{"compound": "monoclinic hafnium oxide", "space_group": "P21/c, #14", "system": "defect pair of In replacing Hf and an interstitial H atom, charge state +1, total spin 1/2, approximate point group C1", "method": "HSE", "net spin on all the H atoms [electrons]": 0.00, "net spin on all the Hf atoms [electrons]": -0.03, "net spin on all the In atoms [electrons]": 0.00, "net spin on all the O atoms [electrons]": 1.03}
{"compound": "otherwise hydrogen-terminated Si(110) surface", "system": "band of the Si-H stretch of SiH bonded to three Si (one mode per cell) at the reacting site after the step Cl* + H* → HCl(g) (at two top atoms that face each other across a trough (Ge-Cl and Ge-H)), lateral cell size 1.3 nm²", "method": "r2SCAN+rVV10", "remark": "the product may have lower forms", "mean length of the stretching bonds [Å]": 1.495, "Cartesian force constant between the bond's two atoms (along the bond) [eV/Å²]": 15.8}
{"compound": "bilayer of GaSe-type GaInS2 (S-In-Ga-S from the bottom) on ZrS2 in AbC AccA stacking", "system": "stacking sequence read from the bottom up, capital letters denote anions, lattice-matched by strain", "method": "HSE06 on r2SCAN+rVV10 geometries", "remark": "not checked against measurements", "calculated band gap [eV]": 1.90}
{"compound": "MgSiO3 in non-crystalline form", "system": "one Ar atom", "method": "transition-state theory on r2SCAN on r2SCAN+rVV10 geometries", "remark": "not checked against measurements; a learned potential made the glass; uncertain by an order of magnitude or more; a real film may be far more permeable; in some cells a lower path may be missing, or one of the path's saddles is unconfirmed, so the barrier may be too low", "log10 of the permeability in mol/(m s Pa) (dilute gas, 25 °C, median over 5 cells)": -76.8, "log10 of the permeability in mol/(m s Pa) (dilute gas, 200 °C, median over 5 cells)": -53.7, "log10 of the permeability in mol/(m s Pa) (dilute gas, 400 °C, median over 5 cells)": -42.0, "log10 of the permeability in mol/(m s Pa) (dilute gas, 900 °C, median over 5 cells)": -30.1}
{"compound": "bare θ-TaN(0001), ending in Ta", "system": "C atom (in C4H12NSi; bonded to 3 H and Si, and to Ta of the surface) of reacted SiMe2(NMe2)2 (split into C4H12NSi (on Ta) and C2H6N (on Ta)), surface concentration Γ = 1.12 nm⁻²", "method": "RPBE ΔSCF on r2SCAN+rVV10 geometries", "remark": "not checked against measurements; the surface is metastable, as it has a lower form; other products may be lower", "core-level C 1s binding-energy shift (relative to C bonded to 3 H and Si in gaseous SiMe2(NMe2)2, after adding the adsorbate-free surface's work function) [eV]": -0.79}
{"compound": "V_O–2H complex near the HfO2/GaN(0001) interface", "system": "0.8 Å from the Ga-face GaN (0001) interface (interface 1) into the amorphous HfO2", "method": "r²SCAN", "remark": "one site in one model; this method missed its lab check", "O-H bond length (charge state +2) [Å]": 1.013, "harmonic O-H stretch wavenumber (charge state +2) [cm-1]": 2722, "anharmonic O-H stretch wavenumber (charge state +2) [cm-1]": 2125, "harmonic O-D stretch wavenumber (charge state +2) [cm-1]": 1982, "anharmonic O-D stretch wavenumber (charge state +2) [cm-1]": 1678}
{"compound": "the gas-phase silylation Ta(CH3O)5 + SiH4 → Ta(CH3O)4(SiH3) + CH3OH", "method": "PW6B95-D3(BJ)//ωB97X-D3(BJ)", "remark": "not checked against measurements", "reaction enthalpy at 298 K [kJ/mol]": 121.4}
{"compound": "second intermediate in the aqueous oxidation of the In-As bond of In(OH)2(H2O)-AsH2 (a cluster model of InAs) by H2O2 with H3O⁺", "system": "3 further explicit waters, etchant at 1 mol/L, its parts already together, multistep oxidation; at this point: with the bond whole and a new group other than water on the metal after the oxidant has split", "method": "B3LYP-D4/C-PCM", "In-As distance (bond to the leaving group) [Å]": 2.788}
{"compound": "α-alumina", "space_group": "R-3c, #167", "system": "defect pair of Hf replacing Al and Mg replacing Al, charge +1, spin 1/2, about C1 symmetry, nucleus: O with 3 Al at 1.84 to 2.02 Å and 1 Mg at 2.36 Å, with the most spin", "method": "HSE", "principal ¹⁷O hyperfine value (smallest in size) [MHz]": 45.9, "principal ¹⁷O hyperfine value (middle in size) [MHz]": 46.2, "principal ¹⁷O hyperfine value (largest in size) [MHz]": -243, "core-polarization part of the isotropic ¹⁷O hyperfine coupling [MHz]": 81.0}
{"compound": "pre-reactive complex in the gas-phase reaction of TaI5 with HN(CH3)2 forming Ta(N(CH3)2)I4 and HI", "system": "2S+1 = 1", "method": "ωB97X-D3(BJ)", "entropy at 298 K and 1 bar relative to the separated reactants [J/(mol K)]": -181.2, "total Hirshfeld charge on the first reactant's atoms [e]": -0.18}
{"compound": "Ni2Al3", "space_group": "P-3m1, #164", "system": "Cr diffusion via vacancies, occupying the Al lattice site, associated with a missing Al atom", "method": "PBEsol on r2SCAN geometries", "remark": "the same calculation in r2SCAN missed its lab check; an upper bound", "activation energy of diffusion at a fixed vacancy concentration [eV]": 0.55}
{"compound": "cubic SrTiO3 (Pm-3m) with Cl on 1.23% of the O sites (6.2×10²⁰ cm⁻³)", "system": "periodic array of neutral dopants, at the undoped r2SCAN lattice, no spin-orbit coupling", "method": "r²SCAN", "remark": "not checked against measurements; forms that distort the whole host were lower", "number of free electrons per dopant": 1}